r2SCAN+rVV10//rev-vdW-DF2 run on Al(CH2CHCH2)(C2H5)2* fragmentation step giving Al(CH2CHCH2)(C2H5)* + C2H5* on a NiAl(110) slab with an Al/Ni mixed termination (remark: the same calculation in rev-vdW-DF2 missed its lab check) finished: E_TS − E_IS, with the adsorbed reactant as initial state = 0.39 eV, transition-state level on the energy profile, with the gas-phase reactant as zero = -1.33 eV
RPBE//rev-vdW-DF2 run on CH3N(CH)CHCHN(CH2)CH2* → CH3N(C)CHCHN(CH2)CH2* + H* step on the Ni-terminated δ-Ni2Si(100) slab (axes b < a < c) finished: E_TS − E_IS, with the adsorbed reactant as initial state = 1.09 eV
rev-vdW-DF2 run on the reaction Al(CH3CH(CH2)CH3)Br* → AlBr* + CH3CH(CH2)CH3* on Al/Sc-terminated Al3Sc(111) (remark: this method missed its lab check) finished: E_TS − E_IS, with the adsorbed reactant as initial state = 1.18 eV
optB88-vdW//rev-vdW-DF2 run on Rh(CH2CHCH2)* → Rh(CH2CHCH)* + H* step on the Si-terminated RhSi(011) slab (MnP prototype, axes b < a < c) (remark: the same calculation in rev-vdW-DF2 missed its lab check; the barrier may be too low, as DFT didn't follow the whole path) finished: E_TS − E_IS, with the adsorbed reactant as initial state = 1.22 eV
r2SCAN+rVV10//rev-vdW-DF2 run on Ti(NH)F4* fragmentation step giving TiF4* + NH* on a TiN(100) slab with an N/Ti mixed termination (remark: the same calculation in rev-vdW-DF2 missed its lab check; the barrier may be too low, as DFT didn't follow the whole path) finished: E_TS − E_IS, with the adsorbed reactant as initial state = 2.38 eV
rev-vdW-DF2 run on CHC(O)CH2O(ads) → CHC(O)CHO(ads) + H(ads) on the Cu(111) surface (remark: this method missed its lab check) finished: E_TS − E_IS, with the adsorbed reactant as initial state = 1.12 eV
rev-vdW-DF2 run on reaction Mo((CH3)3CN)2(N(CH3)2)2* → Mo((CH3)3CN)2(CH3NCH2)(N(CH3)2)* + H* on Si-terminated Mo3Si(110) (remark: this method missed its lab check) finished: E_TS − E_IS, with the adsorbed reactant as initial state = 0.80 eV, transition-state level on the energy profile, with the gas-phase reactant as zero = -2.30 eV
optB88-vdW//rev-vdW-DF2 run on the reaction H2O* → OH* + H* on Ru(0001) (remark: the same calculation in rev-vdW-DF2 missed its lab check) finished: E_TS − E_IS, with the adsorbed reactant as initial state = 0.84 eV, transition-state level on the energy profile, with the gas-phase reactant as zero = 0.23 eV
rev-vdW-DF2 run on H loss from CH3* to give CH2* and H* on the N-terminated (10-11) facet of epsilon-TaN (remark: this method missed its lab check) finished: E_TS − E_IS, with the adsorbed reactant as initial state = 0.55 eV
optB88-vdW//rev-vdW-DF2 run on the reaction SiIN(C(CH3)(NCH3))(CH3)* → SiN(C(CH3)(NCH3))(CH3)* + I* on Ni/Si-terminated NiSi(111) (remark: the same calculation in rev-vdW-DF2 missed its lab check; the surface itself rearranges) finished: E_TS − E_IS, with the adsorbed reactant as initial state = 0.21 eV
r2SCAN+rVV10//rev-vdW-DF2 run on *SiH2F2 → *SiHF2 + *H on CoSi2(111) (Si-terminated) (remark: the same calculation in rev-vdW-DF2 missed its lab check; the saddle is mainly another motion than the bond's breaking) finished: E_TS − E_IS, with the adsorbed reactant as initial state = 0.27 eV, transition-state level on the energy profile, with the gas-phase reactant as zero = 0.03 eV
rev-vdW-DF2 run on the reaction AlH3Br* → AlH2Br* + H* on W(110) (remark: this method missed its lab check) finished: E_TS − E_IS, with the adsorbed reactant as initial state = 0.05 eV
RPBE//rev-vdW-DF2 run on the reaction Cu(P(CH3)3)(acac)* → Cu(P(CH3)3)* + acac* on Al-terminated θ-CuAl2(001), acac: acetylacetonate (remark: a bond is so stretched that an adsorbate may be little more than its pieces; the barrier may be too low, as DFT didn't follow the whole path) finished: E_TS − E_IS, with the adsorbed reactant as initial state = 0.17 eV
optB88-vdW//rev-vdW-DF2 run on the reaction N2* → 2 N* on Si-terminated IrSi(011) (axes b < a < c) (remark: the same calculation in rev-vdW-DF2 missed its lab check; a much lower path may exist) finished: E_TS − E_IS, with the adsorbed reactant as initial state = 3.10 eV, transition-state level on the energy profile, with the gas-phase reactant as zero = 2.96 eV
optB88-vdW//rev-vdW-DF2 run on formation of adsorbed cyclopentadiene and H* from cyclo[CH2CH2CHCHCH]* on Co(0001) (remark: the same calculation in rev-vdW-DF2 missed its lab check) finished: E_TS − E_IS, with the adsorbed reactant as initial state = 0.36 eV
rev-vdW-DF2 run on MoOBr(ads) → MoO(ads) + Br(ads) on the Mo(110) surface (remark: this method missed its lab check) finished: E_TS − E_IS, with the adsorbed reactant as initial state = 0.31 eV